| Formula | Case | Theory | Remark | Open-circuit longitudinal sound velocity along the c axis [km s⁻¹] |
|---|---|---|---|---|
| wurtzite GaN alloyed with La at 8.33% of the cation sites | stress-free, one quasi-random Ga44La4N48 cell | HSE06 | not checked against measurements | 7.46 |
| wurtzite GaN alloyed with Sc at 50% of the cation sites | stress-free, one quasi-random Ga24Sc24N48 cell | HSE06 | not checked against measurements | 6.69 |
| wurtzite ZnO alloyed with Mg at 16.7% of the cation sites | stress-free, one quasi-random Zn40Mg8O48 cell | PBEsol | not checked against measurements | 6.52 |
| wurtzite AlN alloyed with La at 16.7% of the cation sites | (0001) film at +1% biaxial strain, one quasi-random Al40La8N48 cell | PBEsol | not checked against measurements | 8.35 |
| wz-GaN:Ca,Si with 8.33% Ca and 8.33% Si as percentages of all cation sites | stress-free, one quasi-random Ga40Ca4Si4N48 cell | HSE06 | not checked against measurements | 7.92 |
| wz-GaN:Mg,Ti with 8.33% Mg and 8.33% Ti as percentages of all cation sites | stress-free, one quasi-random Ga40Mg4Ti4N48 cell | LDA | not checked against measurements | 7.82 |
| wz-GaN:Mg,Zr with 12.5% Mg and 12.5% Zr as percentages of all cation sites | stress-free, one quasi-random Ga36Mg6Zr6N48 cell | r²SCAN+rVV10 | not checked against measurements | 7.21 |
| wz-AlN:Zn,Ti with 8.33% Zn and 8.33% Ti as percentages of all cation sites | (0001) film at +3% biaxial strain, one quasi-random Al40Zn4Ti4N48 cell | r²SCAN+rVV10 | not checked against measurements | 9.30 |
| wurtzite AlN alloyed with In at 33.3% of the cation sites | (0001) film at -2% biaxial strain, one quasi-random Al32In16N48 cell | PBEsol | not checked against measurements | 8.57 |
| wz-AlN:In,La with 12.5% In and 12.5% La as percentages of all cation sites | stress-free, one quasi-random Al36In6La6N48 cell | r2SCAN | - | 8.26 |
| wz-AlN:Be,Hf with 16.7% Be and 16.7% Hf as percentages of all cation sites | stress-free, one quasi-random Al32Be8Hf8N48 cell | r2SCAN | - | 7.98 |
| wurtzite-type Zn₀.₆₇Mg₀.₃₃O containing Al at 4.17% of cation sites and charge-balancing cation vacancies at 2.08% of cation sites | stress-free, one quasi-random Zn29Mg16Al2O48 cell | LDA | not checked against measurements | 6.78 |
| wz-AlN:Be,Sn with 4.17% Be and 4.17% Sn as percentages of all cation sites | stress-free, one quasi-random Al44Be2Sn2N48 cell | HSE06 | - | 10.68 |
| wz-GaN:Zn,Ti with 16.7% Zn and 16.7% Ti as percentages of all cation sites | stress-free, one quasi-random Ga32Zn8Ti8N48 cell | r2SCAN | not checked against measurements | 7.57 |
| wurtzite Al₀.₆₇Sc₀.₃₃N alloyed with Ga at 8.33% of the cation sites | (0001) film at -3% biaxial strain, one quasi-random Al28Sc16Ga4N48 cell | PBEsol | not checked against measurements | 8.91 |
| wz-GaN:Li,Nb with 16.7% Li and 16.7% Nb as percentages of all cation sites | stress-free, one quasi-random Ga32Li8Nb8N48 cell | HSE06 | not checked against measurements | 5.96 |
| wz-AlN:In,La with 8.33% In and 8.33% La as percentages of all cation sites | stress-free, one quasi-random Al40In4La4N48 cell | r2SCAN | - | 9.07 |
| wz-AlN:Mg,Hf with 8.33% Mg and 8.33% Hf as percentages of all cation sites | (0001) film at +3% biaxial strain, one quasi-random Al40Mg4Hf4N48 cell | PBEsol | not checked against measurements | 8.18 |
| wz-AlN:B,Lu with 16.7% B and 16.7% Lu as percentages of all cation sites | stress-free, one quasi-random Al32B8Lu8N48 cell | r2SCAN | - | 7.77 |
| wz-AlN:Zn,Hf with 8.33% Zn and 8.33% Hf as percentages of all cation sites | (0001) film at -3% biaxial strain, one quasi-random Al40Zn4Hf4N48 cell | r²SCAN+rVV10 | not checked against measurements | 9.61 |
| wurtzite GaN alloyed with In at 8.33% of the cation sites | (0001) film at -1% biaxial strain, one quasi-random Ga44In4N48 cell | PBEsol | not checked against measurements | 7.83 |
| wurtzite GaN with Lu on 8.33% of the cation sites | (0001) film at +2% biaxial strain, one quasi-random Ga44Lu4N48 cell | r2SCAN | not checked against measurements | 7.09 |
| wz-GaN:Li,Ti with 2.08% Li and 4.17% Ti as percentages of all cation sites | stress-free, one quasi-random Ga45Ti2LiN48 cell | PBEsol | not checked against measurements | 7.79 |
| wurtzite ZnO alloyed with Ca at 8.33% of the cation sites | (0001) film at +2% biaxial strain, one quasi-random Zn44Ca4O48 cell | PBEsol | not checked against measurements | 5.79 |
| wurtzite-type Al₀.₇₅Sc₀.₂₅N doped with silicon on 4.17% of the cation sites and carbon on 4.17% of the anion sites | stress-free, one quasi-random Al34Sc12Si2C2N46 cell | HSE06 | - | 9.33 |
| wurtzite-type AlN containing Ge at 18.8% of cation sites and charge-balancing cation vacancies at 6.25% of cation sites | stress-free, one quasi-random Al36Ge9N48 cell | HSE06 | - | 9.78 |
| wurtzite-type AlN containing Hf at 6.25% of cation sites and charge-balancing cation vacancies at 2.08% of cation sites | (0001) film at +1% biaxial strain, one quasi-random Al44Hf3N48 cell | LDA | not checked against measurements | 9.15 |
| wurtzite GaN with Gd on 8.33% of the cation sites | stress-free, one quasi-random Ga44Gd4N48 cell | PBEsol | not checked against measurements | 7.15 |
| wz-GaN:Zn,Zr with 12.5% Zn and 12.5% Zr as percentages of all cation sites | stress-free, one quasi-random Ga36Zn6Zr6N48 cell | r²SCAN+rVV10 | not checked against measurements | 7.13 |
| charge-compensated wurtzite Al₀.₇₅Sc₀.₂₅N with 4.17% of the cation sites and 4.17% of the N sites vacant | stress-free, one quasi-random Al34Sc12N46 cell | r²SCAN+rVV10 | - | 8.54 |
| wurtzite-type Zn₀.₆₇Mg₀.₃₃O containing Y at 12.5% of cation sites and charge-balancing cation vacancies at 6.25% of cation sites | stress-free, one quasi-random Zn23Mg16Y6O48 cell | r2SCAN | not checked against measurements | 6.06 |
| wz-GaN:Be,Ge with 8.33% Be and 8.33% Ge as percentages of all cation sites | stress-free, one quasi-random Ga40Be4Ge4N48 cell | r2SCAN | not checked against measurements | 8.18 |